Crystal, Space group, Functional, Formation energy [eV atom⁻¹]
hexagonal Al2LiB6, No. 191, SCAN, -0.17
tetragonal V2LaB2, No. 139, DFT-LDA, -0.11
monoclinic PbHgCu2SeTe3, No. 8, N12, -0.09
cubic PtRe3, No. 221, rMS-RPBEl, -0.09